We ran r²SCAN on Co3Li4OF8 in Cm (biaxially strained by -2% in the (100) plane) and found that its net magnetic moment μ is 0.56 μ_B/atom.
We ran PBEsol on Ru2CaBaO6 in I-42m (at the lattice parameters of SrCaRu2O6) and found that its net magnetic moment μ is 0.35 μ_B/atom.
We ran r²SCAN on HfFe5La3O14 in P321 and found that its net magnetic moment μ is 0.22 μ_B/atom.
We ran vdW-DF-cx on Pt2VSe4Te2 in P-3m1 (at p = 2 GPa) and found that its net magnetic moment μ is 0.16 μ_B/atom.
When Sb2RuCoO6 in P4mm (at p = 2 GPa) is calculated with rev-vdW-DF2, the net magnetic moment μ is 0.23 μ_B/atom.
We ran RPBE on Fe2BSb in P21 and found that its net magnetic moment μ is 0.99 μ_B/atom.
We ran PBEsol on AlCuMn2 in Pmmm (shear strain of +1.5% between the [010] and [100] directions) and found that its net magnetic moment μ is 1.36 μ_B/atom.
When NiPdCoMn in Pmmm (biaxially strained by -1% in the (100) plane) is calculated with LDA, the net magnetic moment μ is 1.35 μ_B/atom.